formula; symmetry; system; theory; density of states within about 0.2 eV of the Fermi energy [states/eV per atom]; mean Fermi velocity ⟨v_F⟩ [10⁵ m/s]
WMoRu2; Pmmm; on the lattice of WMoPt2; r²SCAN; 1.188; 4.380